First-principles data

Task: estimate the DD-PBE0 on HSE06 geometries result for an Ir substitutional on Ga in InGaZnO₄ (space group P2/m) (Ga and Zn ordered in rows, charge +3, spin 1/2, about Cs symmetry, nucleus: In with 6 O at 2.15 to 2.33 Å, 3.73 Å from the atom with the most spin).
Answer: quadrupole coupling eQVzz/h of ¹¹⁵In 217 MHz and net spin on the atom (in its Voronoi cell) -0.001 electrons

Task: estimate the DFT-HSE06 result for a Zn substitutional on In in bixbyite In₂O₃ (space group Ia-3) (charge 0, spin 1/2, on the In site with 6 O at a mean 2.19 Å, about C2 symmetry, nucleus: In with 6 O at 2.12 to 2.24 Å, 2.24 Å from the atom with the most spin, mean of 2 alike) (remark: a lower, rearranged state exists).
Answer: quadrupole coupling eQVzz/h of ¹¹⁵In 149 MHz, field-gradient asymmetry η 0.70, net spin on the atom (in its Voronoi cell) -0.004 electrons, net s spin on the atom (in its PAW sphere) -0.003 electrons and net p spin on the atom (in its PAW sphere) -0.003 electrons